Calculated properties

CuMnV2Te7 (space group C2) was studied in r2SCAN+rVV10, where its net magnetic moment μ equals 0.45 μB per atom.
Within GW (G0W0@PBE), monoclinic HfSSe (space group P21/m) (-0.8% axial strain in the [001] direction) is found to have a computed min. direct gap of 1.423 eV.
trigonal ZnSiSb2 (space group P3m1) (+2.4% axial strain in the [0001] direction) was studied in GGA-PBE, where its unit cell dimension a equals 4.299 Å, its unit-cell edge length c equals 7.264 Å, its density equals 4.813 g/cm^3, its average nearest-neighbor distance ⟨dNN⟩ equals 2.626 Å, its shortest bond length from Si to its first coordination sphere equals 2.603 Å and its maximum first-shell bond length around silicon equals 2.723 Å.
CsCl-type TiAu was studied in GGA-PBE, where its E_f equals -0.33 eV per atom.
As measured, unstrained MnNi (L1_0, P4/mmm) has a band gap of 0 eV (a metal, no gap). MnNi (space group Amm2) (+3% uniaxial strain along [010], other dimensions held) was studied in LDA, where its computed band-gap energy equals 0.00 eV.
monoclinic Hf2Ti2S7Se (space group Cm) was studied in r²SCAN, where its V/N equals 21.8 Å^3/atom.
trigonal SrBiSbO6 (space group P312) (at 10 gigapascals) was studied in GGA-PBEsol, where its static dielectric constant κ equals 10.3.
monoclinic InGa3P4 (space group Cm) (biaxially strained by +3.6% in the (100) plane, cell otherwise fixed) was studied in LDA, where its me* equals 0.07 m0.
CuBiTeSe (space group Pmc21) (+2% biaxial strain in the (100) plane) was studied in revPBE, where its V/N equals 32.0 Å^3/atom.
In4TeSeS2 (space group P3m1) (P3m1 order with 25% unlike pairs) was studied in LDA (remark: doubtful: it includes the strain energy of another functional's geometry), where its energy per atom referenced to the P3m1-ordered phase with 12% unlike pairs equals 0.589 meV per atom.
Within GGA-PBE, tetragonal Pd3PtNiSi5 (space group P4mm) (at the lattice parameters of Co3PtNiSi5) is found to have an average nearest-neighbor distance ⟨dNN⟩ of 2.455 Å and an average first-shell bond length around the Pd site of 2.565 Å.
Within r²SCAN, tetragonal Ti6GaAlC2 (space group P4/mmm) (at the lattice parameters of Sc6GaAlC2) is found to have a D(E) averaged from about 0.2 eV below to about 0.2 eV above EF of 0.793 states/eV per atom.
tetragonal Ga4Al2P3Sb3 (space group P-4m2) was studied in GW (G0W0@PBE), where its computed min. direct gap equals 0.850 eV.
WC-type niobium(III) nitride (at 10 gigapascals) was studied in PET-OMAD-S (machine-learned potential), where its frequency of the lowest Γ-point optical mode (negative values denote imaginary frequencies) equals 534.8 1/cm.
Within PBE+U, orthorhombic BaCo2O3 (space group Cmmm) is found to have a net magnetic moment μ of 0.00 μB per atom.
Within EAM (force field), WMo7 (space group P2/m) (-2.4% biaxial strain in the (100) plane) is found to have a strain energy per atom of 26.32 meV per atom and an average in-plane stress (σxx + σyy)/2 (tensile > 0) of -11.33 GPa.
tetragonal Cu2NI (space group I-4m2) was studied in LDA, where its computed band-gap energy equals 0.00 eV.
Within GFN1-xTB (tight binding), W3MoSe8 (space group Imm2) (-3% uniaxial strain along [001]) (remark: doubtful) is found to have a me* of 0.98 m0.
cubic ruthenium monosilicide (RuSi) (space group P213) (at the lattice parameters of CoSi) was studied in PBEsol0 (remark: doubtful), where its computed band-gap energy equals 1.24 eV.
Within GGA-PBEsol, tetragonal Ca3HfTiO7 (space group I4mm) is found to have an E_f of -3.21 eV per atom.
monoclinic copper difluoride (space group P21/c) was studied in PBE+D3 (remark: not the ground state), where its net magnetic moment μ equals 0.33 μB per atom.
Within PET-OMat-S (machine-learned potential), tetragonal trisodium orthovanadate (Na3VO4) (space group I-42m) (remark: without LO-TO splitting) is found to have a highest phonon wavenumber at q = 0 (without LO–TO splitting) of 790 1/cm.
trigonal caesium antimony chloride (space group P321) (-0.75% (11-20) biaxial strain) was studied in GGA-PBE, where its me* equals 1.04 m0.
Sb2S2Te (space group I4/mmm) (at 4.5 GPa) was studied in r²SCAN, where its V/N equals 23.8 Å^3/atom.